* amorphous indium zinc oxide with an atomic In:Zn ratio of 1:2, O atom (bonded to 1 In and 4 Zn; to 1 In and 3 Zn without the defect; 3.31 Å from the defect) at an O vacancy (charge 0; the missing O was bonded to 5 Zn; nearest metals Zn at 1.7 Å, Zn at 1.8 Å, Zn at 2.0 Å, Zn at 2.1 Å and Zn at 2.5 Å): LAK on r2SCAN geometries (remark: such values missed their lab check; a learned potential made the glass; it may ionize in a larger cell) electric quadrupole coupling constant C_Q of the O-17 nucleus 1.57 MHz
* single Ti atom on a free-standing 1H-MoS2 sheet one layer thick, with one S vacancy on its upper face, stretched 2% biaxially, at the site where it settles coming from above, 80 atoms per repeat unit of the sheet: HSE06+rVV10 on r2SCAN+rVV10 geometries HOMO energy referenced to vacuum at the atom-bearing face -5.89 eV, LUMO energy referenced to vacuum at the atom-bearing face -4.35 eV
* polar orthorhombic (Pca21) Hf0.5Zr0.5O2 with Sr on 3.12% of the cation sites, compensating vacancies on 1.56% of the O sites and uncompensated vacancies on 1.56% of the O sites, stress-free, one quasi-random Zr16Hf15SrO62 cell, uniform polarization reversal through the tetragonal structure: DFT (LDA) (remark: not checked against measurements) activation barrier for ferroelectric switching 52.4 meV per formula unit, ΔE between final and initial polarization states, E_final − E_initial, with dopants kept on their original sites 30.6 meV per formula unit, spontaneous polarization Ps (half the switched charge along c) 50.6 μC cm⁻²
* sapphire (aluminum(III) oxide), Hf-Ca pair (Hf_Al–Ca_Al), charge +1, spin 1/2, about C1 symmetry, nucleus: Al with 6 O at 1.84 to 1.97 Å, 1.87 Å from the atom with the most spin: DFT-HSE06 ²⁷Al CQ 1.26 MHz, electric field gradient asymmetry parameter 0.68, local spin population from Voronoi analysis -0.004 electrons, s contribution to the site's PAW-sphere spin magnetisation -0.001 electrons, local p-channel spin population (PAW-sphere projection) -0.003 electrons, d-projected spin magnetization within the atom's PAW sphere -0.001 electrons
* bare monoclinic ZrO2(-111), O atom (bonded to C and Si, and to Zr of the surface) of intact adsorbed SiMe3(OMe), coverage 0.75 per nm²: r2SCAN ΔSCF on r2SCAN+rVV10 geometries (remark: not checked against measurements; at best metastable, as a reacted form is lower) core-level O 1s binding-energy shift (relative to O bonded to C and Si in gaseous SiMe3(OMe)) 0.52 eV, initial-state part of the O 1s shift (relative to O bonded to C and Si in gaseous SiMe3(OMe)) 1.95 eV, final-state (screening) part of the O 1s shift (relative to O bonded to C and Si in gaseous SiMe3(OMe)) -1.43 eV
* LiF (100), ligand transfer F* + AlCl(CH3)2 → Cl* + AlF(CH3)2, which hands Cl to a top Li atom (originally bonded to 5 F), 1.18 nm^2 surface supercell: RPBE//r2SCAN+rVV10 (remark: r2SCAN+rVV10 missed its lab check on barriers; no saddle was found) energy barrier from the adsorbed state 0.70 eV
* the gas-phase dissociative electron attachment e⁻ + ScCl3(thf) → ScCl2(thf)⁻ (as loosely held pieces) + Cl, thf: tetrahydrofuran: ωB97M-V//ωB97X-D3(BJ) (remark: not checked against measurements; spin-contaminated) thermodynamic threshold (T = 0 K) 5.03 eV
* amorphous indium zinc oxide with an atomic In:Zn ratio of 1:1, 14 O atoms (those within 4 Å of the defect) at an O vacancy (charge 0; the missing O was bonded to 1 In and 3 Zn; nearest metals In at 1.9 Å, Zn at 2.0 Å, Zn at 2.3 Å, Zn at 2.4 Å and In at 2.9 Å): DFT-r2SCAN (remark: not checked against measurements; a learned potential made the glass; it may ionize in a larger cell) average initial-state O 1s BE shift vs. the same atoms in the defect-free cell 0.04 eV